| Crystal | Space group | Method | Result |
|---|---|---|---|
| Np₂AgLiO₂Te₂ | P4̄m2 | DFT (r2SCAN) | electrons per atom (filled shells, Ag 4d) 9.9; band centre from the valence band top (filled shells, Ag 4d) -5.05 eV; electrons per atom (filled shells, Np 6d) 1.5; band centre from the valence band top (filled shells, Np 6d) -4.64 eV; electrons per atom (filled shells, Np 5f) 4.2; band centre from the valence band top (filled shells, Np 5f) -0.47 eV |
| InSiP3 | Pnma | DFT (r2SCAN) | bulk modulus 76 GPa |